Calculated properties

Q: What does GGA-PBEsol give for monoclinic (P21/c) HfO2 with Y on 3.12% of the cation sites, Sc on 3.12% of the cation sites and compensating vacancies on 1.56% of the O sites (stress-free, one quasi-random Hf30YScO63 cell) (remark: not checked against measurements)?
A: The calculated VBM–CBM gap (counting any defect levels) is 3.65 eV.

Task: estimate the HSE result for tetragonal (P42/nmc) HfO2 with Ba on 9.38% of the cation sites and compensating vacancies on 4.69% of the O sites (stress-free, one quasi-random Hf29Ba3O61 cell) (remark: not checked against measurements; the tetragonal cell is distorted, and is tetragonal only on average).
Answer: calculated VBM–CBM gap (counting any defect levels) 5.83 eV

Q: What does HSE06 on r2SCAN+rVV10 geometries give for Hf₀.₅Zr₀.₅O₂ with the monoclinic P21/c structure, Al acceptors on 6.25% of the cation sublattice, O-site vacancies (1.56%) providing charge compensation (-2% biaxial strain relative to the polar phase's (111) plane, lowest-energy orientation for this phase, one Hf₁₅Zr₁₅Al₂O₆₃ SQS cell) (remark: not checked against measurements; the monoclinic phase is strongly distorted)?
A: The calculated VBM–CBM gap (counting any defect levels) is 5.58 eV.

Q: What does HSE06 on r2SCAN+rVV10 geometries give for polar orthorhombic (Pca21) Hf0.5Zr0.5O2 with Sm on 12.5% of the cation sites and compensating vacancies on 3.12% of the O sites (stress-free, one quasi-random Hf14Zr14Sm4O62 cell) (remark: not checked against measurements; the polar phase is strongly distorted; 4f levels left out)?
A: The calculated VBM–CBM gap (counting any defect levels) is 5.29 eV.

Task: estimate the HSE06 on r2SCAN+rVV10 geometries result for the Sr₅Ti₄O₁₃ member of the Ruddlesden-Popper homologous series ((001) film at -3% biaxial strain, space group Ccce) (remark: not checked against measurements).
Answer: calculated VBM–CBM gap 3.72 eV

Task: estimate the HSE06 on r2SCAN+rVV10 geometries result for polar Pca2₁ orthorhombic ZrO₂ (stress-free, lowest unconstrained path found for polarization reversal in 32 formula units).
Answer: calculated VBM–CBM gap (at the transition state) 5.81 eV

Q: What does HSE06 on r2SCAN+rVV10 geometries give for SrHfO₃ (perovskite, 8 f.u. cell, 1 Y in place of Hf, 1 F in place of O) (relaxed to zero stress, lowest-energy configuration sampled, SG P1) (remark: not checked against measurements)?
A: The calculated VBM–CBM gap is 5.68 eV.

Q: What does HSE06 on r2SCAN+rVV10 geometries give for polar o-phase ZrO₂ with Si on 6.25% of cation sites, the dopants occupying neighbouring cation planes one after another, perpendicular to the Pca2_1 c axis (stress: 0, cell: Zr₃₀Si₂O₆₄, polarization switching: homogeneous, path: via tetragonal)?
A: The calculated VBM–CBM gap (at the transition state) is 5.51 eV.

Task: estimate the HSE06 on r2SCAN+rVV10 geometries result for an antiparallel bilayer of GaSe-type AlTe on InSe in AbbA BaaB stacking (sites labeled bottom to top, uppercase for anions and lowercase for cations, strained to the same lattice parameter) (remark: not checked against measurements).
Answer: calculated VBM–CBM gap 1.67 eV

Q: What does HSE06 on r2SCAN+rVV10 geometries give for wurtzite ZnO with Cd on 25% of the cation sites ((0001) film at -1% biaxial strain, one quasi-random Zn36Cd12O48 cell) (remark: this method missed its lab check)?
A: The calculated VBM–CBM gap (counting any defect levels) is 1.99 eV.

Q: What does HSE06 on r2SCAN+rVV10 geometries give for polar orthorhombic (Pca21) HfO2 with W on 6.25% of the cation sites and compensating vacancies on 3.12% of the cation sites (stress-free, one quasi-random Hf29W2O64 cell, uniform polarization reversal through the tetragonal structure) (remark: the tetragonal structure is distorted)?
A: The calculated VBM–CBM gap (at the transition state) is 4.10 eV.

Task: estimate the GGA-PBEsol result for tetragonal Hf₀.₅Zr₀.₅O₂:Ti (P42/nmc, Ti at 12.5% of cations) (0% biaxial strain relative to the polar phase's (001) plane, lowest-energy orientation for this phase, one Hf₁₄Zr₁₄Ti₄O₆₄ SQS cell) (remark: not checked against measurements; the tetragonal cell is distorted, and is tetragonal only on average).
Answer: calculated VBM–CBM gap (counting any defect levels) 3.32 eV

Task: estimate the DFT-LDA result for Gd/Ti co-doped HfO₂ (12.5/6.25 cat.%, antipolar o-phase, Pbca) with 3.12% of its O sites vacant for charge balance (relaxed lattice parameters and positions (zero stress), one Hf₂₆Gd₄Ti₂O₆₂ SQS, no configurational averaging) (remark: not checked against measurements; 4f levels left out).
Answer: calculated VBM–CBM gap (counting any defect levels) 3.18 eV

Task: estimate the HSE06 on r2SCAN+rVV10 geometries result for perovskite SrTiO₃:Hf (6 Hf_Ti per 8 f.u.) (SG P21, 1 SQS cell, unstressed) (remark: not checked against measurements).
Answer: calculated VBM–CBM gap 4.61 eV

Task: estimate the HSE06 on r2SCAN+rVV10 geometries result for polar o-HfO₂ with 6.25% of the cations replaced by Ca and 3.12% of the O sites left vacant as compensation ((111) film, -2% biaxial strain, one Hf₃₀Ca₂O₆₂ SQS) (remark: not checked against measurements).
Answer: calculated VBM–CBM gap (counting any defect levels) 5.16 eV

Task: estimate the HSE06 on r2SCAN+rVV10 geometries result for ZrO₂:Ti (12.5 cat%) in the monoclinic P21/c phase (+2% biaxial strain relative to the polar phase's (001) plane, lowest-energy orientation for this phase, one Zr₂₈Ti₄O₆₄ SQS cell) (remark: not checked against measurements).
Answer: calculated VBM–CBM gap (counting any defect levels) 4.63 eV

Task: estimate the HSE06 on r2SCAN+rVV10 geometries result for Mg-doped wurtzite ZnO with Mg on 50% of cation sites ((0001) film, +3% biaxial strain, one Zn₂₄Mg₂₄O₄₈ SQS) (remark: this method missed its lab check).
Answer: calculated VBM–CBM gap (counting any defect levels) 3.62 eV

Task: estimate the HSE06 on r2SCAN+rVV10 geometries result for monoclinic (P21/c) HfO2 with Ti on 9.38% of the cation sites (stress-free, one quasi-random Hf29Ti3O64 cell) (remark: not checked against measurements).
Answer: calculated VBM–CBM gap (counting any defect levels) 4.60 eV

Q: What does HSE06 on r2SCAN+rVV10 geometries give for polar orthorhombic (Pca21) HfO2 with Dy on 12.5% of the cation sites and compensating vacancies on 3.12% of the O sites (stress-free, one quasi-random Hf28Dy4O62 cell, lowest unconstrained path found for polarization reversal in 32 formula units) (remark: 4f levels left out)?
A: The calculated VBM–CBM gap (at the transition state) is 5.62 eV.

Q: What does HSE06 on r2SCAN+rVV10 geometries give for zb-ZnO:Li,Ga with Li on 4.17% and Ga on 4.17% of cation sites (relaxed lattice parameters and positions (zero stress), one Zn₄₄Li₂Ga₂O₄₈ SQS, no configurational averaging) (remark: this method missed its lab check)?
A: The calculated VBM–CBM gap (counting any defect levels) is 2.29 eV.

Task: estimate the GGA-PBEsol result for Ca/O co-doped AlN (4.17% Ca on metal sites, 4.17% O on anion sites) constrained to the flat-layered hexagonal geometry (relaxed lattice parameters and positions (zero stress), one Al₄₆Ca₂N₄₆O₂ SQS, no configurational averaging) (remark: the same calculation in HSE06 missed its lab check).
Answer: calculated VBM–CBM gap (counting any defect levels) 3.04 eV

Task: estimate the HSE06 on r2SCAN+rVV10 geometries result for Y-doped wurtzite Al₀.₆₇Sc₀.₃₃N with Y on 8.33% of cation sites ((0001) film under +1% biaxial strain, one quasirandom Al₂₈Sc₁₆Y₄N₄₈ supercell, lowest of the unconstrained polarization-reversal paths found, 48 f.u. reversed).
Answer: calculated VBM–CBM gap (at the transition state) 3.49 eV

Task: estimate the HSE result for Sr-doped wurtzite ZnO with Sr on 25% of cation sites (relaxed lattice parameters and positions (zero stress), one Zn₃₆Sr₁₂O₄₈ SQS, no configurational averaging) (remark: this method missed its lab check).
Answer: calculated VBM–CBM gap (counting any defect levels) 2.98 eV

Q: What does DD-PBE0 on r2SCAN+rVV10 geometries give for perovskite SrTiO₃:Hf (1 Hf_Ti per 4 f.u.) ((001) film, -1% epitaxial strain, P4 structure) (remark: not checked against measurements; functionals give different space groups; for one orientation of the dopants)?
A: The calculated VBM–CBM gap is 3.68 eV.